GAM run on Li2TiN2 (space group P-3m1), (11-20) surface, 7.6 Å film finished: E_vac − E_VBM = 3.50 eV
r²SCAN+rVV10+SOC run on monoclinic barium titanate (BaTiO3) (space group P2_1/m), (0 0 1) surface, 18.9 Å film finished: E_vac − E_VBM = 5.45 eV
r2SCAN run on rhombohedral MgCdSeTe (space group R3m), (11-20) surface, 4.4 Å film finished: E_vac − E_VBM = 6.12 eV
HSEsol+SOC run on orthorhombic MgCdZnTe3 (space group Imm2), (0 1 0) surface, 8.9 Å film finished: E_vac − E_VBM = 5.80 eV
SG4 run on rhombohedral barium hexafluoronickelate(IV) (BaNiF6) (space group R-3m), (11-20) surface, 11.0 Å film finished: E_vac − E_VBM = 8.15 eV
LDA run on monoclinic BiAs3Se6 (space group P2_1/m), (1 0 0) surface, 21.9 Å film finished: E_vac − E_VBM = 5.40 eV
optB88-vdW run on monoclinic Hf4SSe6Te (space group Cm), sheet, 2 layers (remark: doubtful) finished: E_vac − E_VBM = 5.48 eV
PBEsol run on monoclinic LaAsP (space group P2_1/c), (0 0 1) surface, 10.1 Å film finished: E_vac − E_VBM = 3.36 eV
HISS run on monoclinic HfZrS2Se2 (space group Pm), sheet, 2 layers (remark: doubtful) finished: E_vac − E_VBM = 6.68 eV
r2SCAN run on rhombohedral KScSe2 (space group R3m), (11-20) surface, 13.8 Å film finished: E_vac − E_VBM = 4.54 eV
HISS run on Zr3Se4Te2, point defect V_Se⁰ (site 1 of 2) in a sheet, 27-atom cell finished: E_vac − E_VBM = 4.88 eV
r²SCAN+D3(BJ) run on orthorhombic In3Al2PAs4 (space group Imm2), (1 0 0) surface, 8.3 Å film finished: E_vac − E_VBM = 5.31 eV
HSE06 run on trigonal TiSnPtSe6 (space group P312), sheet, 2 layers finished: E_vac − E_VBM = 6.14 eV
HSE06 run on orthorhombic MgHN (space group Ama2), (1 1 0) surface, 3.5 Å film finished: E_vac − E_VBM = 5.21 eV
PBEsol run on trigonal YTlGeBr6 (space group P312), (11-20) surface, 10.8 Å film finished: E_vac − E_VBM = 6.39 eV
LDA run on Mo2SSe2Te, sheet (remark: doubtful) finished: E_vac − E_VBM = 5.18 eV
mBEEF run on rhombohedral Cd4ZnSSe4 (space group R3m), (11-20) surface, 8.4 Å film finished: E_vac − E_VBM = 6.22 eV
PBEsol run on ThCr2Si2-type BaRu2As2, (1 0 1) surface, 3.9 Å film finished: E_vac − E_VBM = 4.32 eV
PBEsol run on trigonal In2Al2N3P (space group P3m1), (11-20) surface, 5.1 Å film finished: E_vac − E_VBM = 5.08 eV
PBEsol run on trigonal PbSn2S3 (space group P-3m1), (11-20) surface, 8.2 Å film finished: E_vac − E_VBM = 4.45 eV
SOGGA run on InGa5TeSe5, neutral Se vacancy (site 1 of 5) in a sheet, 36-atom cell (remark: doubtful) finished: E_vac − E_VBM = 5.24 eV
TASK run on YNbIr2Sb2 (space group Pmn21), (100) surface, 8.9 Å film finished: E_vac − E_VBM = 3.61 eV
r²SCAN+D3(BJ) run on Bi2OS2 (space group C2/m), sheet, 1 layer finished: E_vac − E_VBM = 5.48 eV
PBEsol run on CsLaTe2 (space group R-3m), (11-20) surface, 7.0 Å film finished: E_vac − E_VBM = 3.93 eV
PBEsol run on Pb3Se2Te (space group P2/m), (110) surface, 3.8 Å film finished: E_vac − E_VBM = 4.26 eV
PBEsol run on CaAl2Si2-type BaMg2As2 (space group P-3m1), (11-20) surface, 8.9 Å film finished: E_vac − E_VBM = 4.09 eV
r²SCAN+D3(BJ)-ATM run on double perovskite Ca2ScOsO6, (0 1 0) surface, 11.2 Å film (remark: not the ground state) finished: E_vac − E_VBM = 4.84 eV
PBEsol run on orthorhombic ordered La2S0.5Se2.5 (space group Immm), (1 0 0) surface, 4.3 Å film finished: E_vac − E_VBM = 5.42 eV
LAK run on monoclinic Pb2CdO2Cl2 (space group C2/m), sheet, 2 layers finished: E_vac − E_VBM = 5.97 eV
HSE06 run on double perovskite lanthanum cobalt manganite (space group P2_1/c), (0 1 0) surface, 5.4 Å film finished: E_vac − E_VBM = 6.41 eV
r2SCAN run on orthorhombic magnesium orthosilicate (Mg2SiO4) (space group Fddd), (0 0 1) surface, 8.1 Å film finished: E_vac − E_VBM = 7.05 eV
PBEsol run on cubic FeSeS (space group P2_13), (0 0 1) surface, 13.8 Å film finished: E_vac − E_VBM = 4.94 eV